First-principles data

With PBE+D3(BJ), we obtain for Cd replacing Ga (CdGa) (next to 1 In and 3 Se) in In2Ga2Se3Te (space group P3m1, trigonal) (substituted fraction x = 1/8) (remark: doubtful) a substitution energy of 0.37 eV.

With PBE, we obtain for Hf replacing Y (HfY) in hexagonal yttrium disilicide (substituted fraction x = 1/12) (remark: doubtful: it includes the strain energy of another functional's geometry) a substitution energy of 1.32 eV.

Calculations on Sn replacing Si (SnSi) in β-K2SO4-type dibarium silicate (substituted fraction x = 1/4) with SevenNet-0 (machine-learned potential) yield a substitution energy of 5.32 eV.

Calculations on Li replacing Zn (LiZn) (site 2 of 4) in MgZn4SSe4 (space group R3m, rhombohedral) (substituted fraction x = 1/12) with PET-OMat-S (machine-learned potential) yield a substitution energy of -0.37 eV.

With PBEsol, we obtain for Fe replacing Ir (FeIr) in γ-Ir2Zn11 (substituted fraction x = 1/4) a substitution energy of 0.94 eV.

Calculations on Ge substituting for In in ScZnInO4 (space group R3m) (1 in 4) with PET-OMat-S+D3(BJ) (machine-learned potential) yield a substitution energy of 1.31 eV.

With vdW-DF-cx, we obtain for W replacing In (WIn) in InAlO3 (space group R32, rhombohedral) (substituted fraction x = 1/8) (remark: doubtful: it includes the strain energy of another functional's geometry) a substitution energy of 1.69 eV.

Calculations on Na replacing Ag (NaAg) in tetragonal silver gallium disulfide (substituted fraction x = 1/8) with LDA yield a substitution energy of -1.60 eV.

With PBEsol, we obtain for Pb replacing Ga (PbGa) in GaAlAsSb (space group Pmm2, orthorhombic) (substituted fraction x = 1/8) (remark: doubtful) a substitution energy of 1.09 eV.

With PBEsol, we obtain for Bi replacing Sn (BiSn) (site 2 of 2) in MgZnSn2O6 (space group R3, rhombohedral) (substituted fraction x = 1/8) a substitution energy of 2.80 eV.

With optB88-vdW, we obtain for Pb replacing In (PbIn) in InGa3S4 (space group P3m1, trigonal) (substituted fraction x = 1/4) (remark: doubtful: it includes the strain energy of another functional's geometry) a substitution energy of 1.61 eV.

With MACE-MPA-0 (machine-learned potential), we obtain for Hf replacing Y (HfY) in Y3SiN4Br (space group P-43m, cubic) (substituted fraction x = 1/12) a substitution energy of 0.43 eV.

With MACE-MPA-0 (machine-learned potential), we obtain for As replacing Se (AsSe) (site 1 of 3) in InGa3Se3S (space group P3m1, trigonal) (substituted fraction x = 1/12) (remark: doubtful: it includes the strain energy of another functional's geometry) a substitution energy of 1.60 eV.

With r²SCAN, we obtain for P substituting for C in Zr2CS MAX phase (space group P63/mmc) (1 in 8) a substitution energy of 0.34 eV.

With SevenNet-l3i5 (machine-learned potential), we obtain for Co replacing Ni (CoNi) in cubic Laves phase HfNi2 (substituted fraction x = 1/16) a substitution energy of 0.07 eV.

Calculations on Si replacing In (SiIn) in InN (indium mononitride) (substituted fraction x = 1/18) with MACE-MPA-0 (machine-learned potential) yield a substitution energy of -2.02 eV.